crystal; symmetry; system; theory; remark; result
amorphous InGaZnO4 with a low mass density of 5.53 g cm⁻³; -; "Ga atom (bonded to 5 O; 3.34 Å from the defect) at two interstitial H from a split H2 (charge 0; as one H on metal and a hydroxyl; the metals nearest to either H are Zn at 1.7 Å, Zn at 1.7 Å, Zn at 2.3 Å, Ga at 2.4 Å and Ga at 2.6 Å)"; HSE06 on r2SCAN geometries; "such values missed their lab check; a learned potential made the glass"; quadrupole coupling C_Q of ⁷¹Ga 18.6 MHz
ordered Hf0.5Zr0.5O2; Pc, #7; O_i–O_i pair, polar o-phase, alternating Hf/Zr (001) layers, q = 0, 3-coordinate O site, defect point group C1; HSE06 at r2SCAN's lattice; the structure may be metastable in r2SCAN; "bond length O-O (the shortest at the defect) 1.419 Å; bond length O-O (the 2nd shortest at the defect) 1.422 Å"
Hf0.5Zr0.5O2:(La,Ta) in the polar Pca2₁ phase, on 6.25% and 6.25% of cation sites respectively; -; (001)-oriented film at +2% epitaxial strain, biaxial, one Hf14Zr14La2Ta2O64 special quasirandom structure, uniform switching through the Pbcm phase, oxygen ions passing through the cation planes; DFT (r2SCAN); "the same calculation in r2SCAN+rVV10 missed its lab check; real films switch at far lower fields"; "intrinsic coercive field from the path's steepest slope (forward) 16.4 MV/cm; intrinsic coercive field from the path's steepest slope (backward) 16.0 MV/cm"
interstitial H near the interface of Al2O3 on cation-terminated In0.5Ga0.5As(001); -; 0.1 Å into the amorphous Al2O3 from interface 1, the upper cation-terminated (001) face of In0.5Ga0.5As against Al2O3, bonded to 1 O at charge +1, bonded to 1 O at charge -1; TASK; "one site in one model; one charge is only metastable; the H stays a proton, with its electrons on the stack's own atoms; its depth differs with its charge; the same calculation in HSE06 missed its lab check"; "transition level above valence band of In0.5Ga0.5As (+1/0) 1.12 eV; transition level above valence band of In0.5Ga0.5As (+1/-1) 0.98 eV"
alpha-quartz silica; P3221, #154; C_Si–Li_i pair, charge 0, spin 1/2, about C1 symmetry, nucleus: Li with 4 O at 1.70 to 2.26 Å, part of the defect, 2.87 Å from the atom with the most spin; r2SCAN on HSE06 geometries; -; "isotropic ⁷Li hyperfine coupling a 8.48 MHz; axial ⁷Li hyperfine coupling b (A∥ = a + 2b) 1.12 MHz; quadrupole coupling eQVzz/h of ⁷Li 0.27 MHz; net spin on the atom (in its Voronoi cell) 0.010 electrons"
rhodium; Fm-3m, #225; randomly distributed substitutional Ga on Rh sites, concentration of 2.9 per 100 host sites; DFT (PBEsol); -; "root-mean-square displacement of the atoms from their lattice sites 0.01 Å; largest principal strain against the perfect crystal at equal volume (in any cell, uncertain by up to 2 points) 0.1 %"
amorphous SiO2 sandwiched between W(110) electrodes with 1.8 additional O atoms/nm²; -; "O atom (bonded to 2 Si at 1.61 to 1.67 Å with an angle of 126°; 2.4 Å from the defect's centre; 3.4 Å into the amorphous SiO2 from the electrode's outer plane) at an O vacancy (1.7 Å into the amorphous SiO2 from the electrode's outer plane) in a stack"; r2SCAN ΔSCF; "atoms' shifts narrowly missed their lab check; one small model of the interface; the stack has a lower, rebuilt form"; core-level O 1s binding-energy shift (relative to the same atom without the defect) -0.80 eV
amorphous Ga2O3; -; "O atom (bonded to 3 Ga; 3.22 Å from the defect) at interstitial H (charge -1; as a hydroxyl; nearest metals Ga at 2.4 Å, Ga at 2.5 Å, Ga at 2.6 Å, Ga at 2.6 Å and Ga at 2.9 Å)"; HSE06 on r2SCAN geometries; "such values missed their lab check; a learned potential made the glass; metals trap two of the electrons; includes a lasting rearrangement of the glass"; quadrupole coupling C_Q of ¹⁷O 5.54 MHz
trinickel silicide; Pm-3m, #221; He bound to the Si vacancy, nearest neighbors of He: 12 Ni; DFT (r2SCAN); -; "vibrational energy ħω of He in the fixed host (lowest of three modes) 49 meV; vibrational energy ħω of He in the fixed host (middle of three modes) 49 meV; vibrational energy ħω of He in the fixed host (highest of three modes) 49 meV"
Ni(CH2CHCH2)2 adsorbed on Si-terminated NiSi2(111) precovered with 7.8 Cl per nm²; -; 1.15 nm² cell; r2SCAN+rVV10//rev-vdW-DF2; "the same calculation in rev-vdW-DF2 missed its lab check on clean surfaces; it may split as it lands"; adsorption energy (negative if bound) -0.63 eV
vacant Al site close to the coherent, pseudomorphic Al0.25Ga0.75N/GaN(0001) interface; -; d = 3.5 Å into Al0.25Ga0.75N from interface 2, (000-1) N-face of GaN abutting Al0.25Ga0.75N, NN: 4 N; hybrid DFT (HSE06); "one site in one model; the defect moves or rebonds away from this site; a broken-symmetry spin state; this method missed its lab check"; "effective correlation energy U (charge +2) 0.10 eV; effective correlation energy U (charge +1) -0.30 eV"
diffusion of In along the Σ3 (112) symmetric tilt grain boundary with a [1-10] tilt axis in bcc Mo; -; -; DFT (r2SCAN); this method missed its lab check; "energy of the substitutional In above the most stable state of In there 0.00 eV; energy of the pair of substitutional In and a vacancy on Mo sites above the most stable state of In there 2.16 eV"
fluorinated wurtzite ZnO(10-10), with 11.9 F per nm²; -; "surface Zn atom (bonded to O and 2 F, and to O of the adsorbate; 0.3 Å below the adsorbate-free surface's top heavy atom) beside intact adsorbed hexafluoroacetylacetone (enol), coverage 0.75 per nm²"; HSE06 ΔSCF on r2SCAN+rVV10 geometries; "its lab check passed, but had no case like this; the surface is metastable, as it has a lower form; its calibration, in a metal, may not carry over; at best metastable, as a reacted form is lower; a bond of the surface opens"; core-level Zn 2p3/2 binding energy (from the vacuum level of the adsorbate-free surface, calibrated to one measured line) 1028.85 eV
diamond-cubic Ge; Fd-3m; Ga on Ge's site next to a vacancy of Ge, at the measured lattice, charge -2, spin 1/2, about Cs symmetry, nucleus: Ge with 4 Ge at 2.45 to 2.51 Å, 4.47 Å from the atom with the most spin, mean of 2 alike; r2SCAN on HSE06 geometries; "probably depends on the cell's size; sensitive to the k-mesh"; net spin on the atom (in its Voronoi cell) 0.013 electrons
rhenium; P63/mmc, #194; vacancy-assisted K migration, replacing rhenium, with a rhenium-site vacancy as its partner; PBEsol on r2SCAN geometries; "the same calculation in r2SCAN missed its lab check on differences between solutes; may not be converged with the cell's size"; "activation energy of diffusion with equilibrium vacancies 4.08 eV; activation energy of diffusion at a fixed vacancy concentration 0.59 eV"
amorphous In-Ga-Zn oxide (In:Ga:Zn = 2:3:1); -; "O atom (bonded to 1 In, 2 Ga and 1 Zn; 3.50 Å from the defect) at an O vacancy holding one H (charge -1; as H on metal; the missing O was bonded to 2 In and 2 Ga; nearest metals In at 1.6 Å, In at 2.1 Å, Ga at 2.2 Å, Ga at 2.3 Å and Zn at 3.4 Å)"; DFT (r2SCAN); "not checked against measurements; a learned potential made the glass; metals trap two of the electrons, and in HSE06 such forms are almost never as stable as charge +1; without the cell's charged background, about 0.2 eV higher per unit of positive charge; with the core hole its sign may differ"; "initial-state O 1s binding-energy shift (relative to its element's mean in the defect-free film) 0.00 eV; initial-state O 1s binding-energy shift (relative to the same atom without the defect) -0.27 eV"
single Sn impurity in phosphosilicate glass at 1 P : 8 Si; -; q = 0, cell-to-cell mean; r2SCAN+rVV10 on r2SCAN geometries; "not checked against measurements; the glass is a bond-switching model; a lower path may be missing; charge or spin leaves the guest in some cells"; barrier to migrate 10 Å from its lowest site 3.25 eV
monoclinic zirconia; -; La_Zr–Nb_Zr pair, in the q = 0 charge state; DFT (r2SCAN); -; "Bader charge of O (one atom 2.9 Å from the defect's centre, the higher in value of 2 sorts there) -1.24 e; Bader charge of O (one atom 3.0 Å from the defect's centre) -1.26 e; Bader charge of O (one atom 3.1 Å from the defect's centre) -1.35 e; Bader charge of O (one atom 3.4 Å from the defect's centre) -1.35 e; Bader charge of O (one atom 3.8 Å from the defect's centre) -1.33 e; Bader charge of O (one atom 3.9 Å from the defect's centre) -1.35 e"
CCHCHCHCC adsorbed on Si-terminated tetragonal WSi2(112) precovered with 14.5 Si per nm²; -; 1.24 nm² cell; optB88-vdW//rev-vdW-DF2; "the same calculation in rev-vdW-DF2 missed its lab check on clean surfaces; the surface itself rearranges; the layer rearranges into a higher form than its reference, and a lower one may exist; the search may have missed a lower arrangement of the layer; the clean surface was searched harder than the layer"; change in adsorption energy from the clean surface (positive if weaker) -0.06 eV
dissociation of adsorbed CH3CH2I into adsorbed CH2CH2I and H on CH2CHCHCH2-precovered Ru(0001) (2.0 CH2CHCHCH2 per nm²); -; cell cross-section 1.02 nm^2; optB88-vdW//rev-vdW-DF2; "not checked against measurements; an adsorbed state may be short-lived"; reaction energy (each species adsorbed separately) 0.25 eV
gas-phase WH(CH3)5···BH3 adduct formed prior to ligand exchange to WH2(CH3)4 and BH2CH3; -; spin-zero state; PW6B95-D3(BJ)//ωB97X-D3(BJ); not checked against measurements; enthalpy at 298 K relative to the separated reactants -123.6 kJ/mol
m-hafnium oxide; -; Sc_Hf–Sc_Hf pair, charge -1, spin 1/2, about C1 symmetry, nucleus: O with 2 Hf at 2.02 to 2.11 Å and 1 Sc at 2.06 Å, 2.77 Å from the atom with the most spin; r2SCAN on HSE06 geometries; this charge is never the stable one; "quadrupole coupling eQVzz/h of ¹⁷O 0.80 MHz; net spin on the atom (in its Voronoi cell) 0.044 electrons"
cubic boron arsenide; F-43m, #216; As_B–Be_B pair, lowest-energy configuration for each charge state; hybrid DFT (HSE06); not checked against measurements; "change in formation energy at a hydrostatic volume change of -1.5% (charge 0) 310 meV; change in formation energy at a hydrostatic volume change of +1.5% (charge 0) -304 meV; change in formation energy at -2% biaxial strain in the (001) plane in the most favourable orientation (charge 0) 578 meV; change in formation energy at +2% biaxial strain in the (001) plane in the most favourable orientation (charge 0) -661 meV; change in formation energy at -1% strain under uniaxial stress along [110] in the most favourable orientation (charge 0) 123 meV; change in formation energy at +1% strain under uniaxial stress along [110] in the most favourable orientation (charge 0) -182 meV"
gallium nitride; -; Ca_Ga–Cd_Ga pair, total spin moment of 1 μB in the +1 charge state and 0 μB in the 0 charge state; DFT (r2SCAN); "the spin is unsure; may be a broken-symmetry spin state; one charge would lose its carrier to a band; depends on the cell's size; such energies were too low in their lab check"; vertical emission energy if radiative (electron capture at charge +1) 2.36 eV
amorphous In-Zn oxide (In:Zn = 5:1); -; O atom (neighbours In at 2.11 Å (which has 6 O), Zn at 2.14 Å (5 O), In at 2.15 Å (5 O), In at 2.20 Å (6 O)), defect-free, quenched sample 4, 1 eV broadening, energy scale calibrated to ZnO's measured peak; r2SCAN with half a core hole; "such values missed their lab check; a learned potential made the glass"; "onset of the O K-edge absorption (where the cross-section reaches 0.25 Mb) 531.66 eV; centroid of the O K-edge absorption (over 528 to 548 eV) 538.47 eV; peak energy of the O K-edge absorption (1st of 3 peaks) 533.6 eV; peak energy of the O K-edge absorption (2nd of 3 peaks) 537.4 eV; peak energy of the O K-edge absorption (3rd of 3 peaks) 539.3 eV"
gaseous LaH(OEt)2; -; name: diethoxohydridolanthanum; binary-encounter-Bethe (BEB) theory on G0W0 levels//ωB97X-D3(BJ); not checked against measurements; "total electron-impact ionization cross section at 70 eV 22.7 Å²; total electron-impact ionization cross section at 100 eV 22.0 Å²; total electron-impact ionization cross section at 200 eV 17.5 Å²; total electron-impact ionization cross section at 500 eV 10.3 Å²; total electron-impact ionization cross section at 1000 eV 6.21 Å²"
amorphous In-Ga-Zn oxide (In:Ga:Zn = 4:1:1); -; Zn atom (bonded to 4 O at 1.85 to 2.03 Å), defect-free, quenched sample 7; LAK on r2SCAN geometries; "such values missed their lab check; a learned potential made the glass"; quadrupole coupling C_Q of ⁶⁷Zn -27.0 MHz
bare hexagonal La2O3(0001); -; reaction LaCl3(py)* + 3 H* (on O) → La vacancy holding 3 H + LaCl3(py)(g) (py = pyridine) at a top La atom (originally bonded to 6 O), 1.20 nm² cell; RPBE//r2SCAN+rVV10; "not checked against measurements; a state may be metastable"; desorption energy of the etch product 0.85 eV
aqueous cleavage of the Si-H bond of Si-H on the dimer of a nine-atom cage cut from Si(100) and capped with H (a cluster model of silicon) by OH⁻ with N(CH3)4⁺; -; 3 more waters included explicitly, 1 mol dm⁻³ etchant with its components already associated, proceeds associatively, not by the lowest path found; ωB97M-V/C-PCM//B3LYP-D4; this method missed its lab check; Gibbs energy barrier at 25 °C (largest rise from the reactants or any minimum reached first) 64.5 kJ/mol
Re_W in free-standing monolayer 2H-WSe2 under 2% biaxial tensile strain; -; -; dielectric-dependent range-separated hybrid r2SCAN; "a charge is only barely stable; such values missed their lab check"; "transition level above valence band (0/-1) 2.17 eV; transition level below conduction band (0/-1) 0.11 eV; transition level relative to the vacuum level (0/-1) -3.67 eV"
atomic Br adsorbed on Si(111), with one H on each top Si atom; -; adsorbate loading of 0.87 per nm²; HSE06-D3//r2SCAN+rVV10; not checked against measurements; "adsorption energy (negative if bound) -1.05 eV; adsorption energy (against half a free Br2 molecule) 0.11 eV"
a-GaZnO (Ga:Zn = 2:1); -; "O atom (bonded to 1 Ga and 2 Zn; to 1 Ga and 3 Zn without the defect; 2.95 Å from the defect) at an O vacancy (charge +2; the missing O was bonded to 2 Ga and 1 Zn; nearest metals Zn at 2.4 Å, Ga at 2.5 Å, Ga at 2.8 Å, Ga at 2.9 Å and Zn at 3.3 Å)"; LAK on r2SCAN geometries; "such values missed their lab check; a learned potential made the glass"; quadrupole coupling C_Q of ¹⁷O 4.38 MHz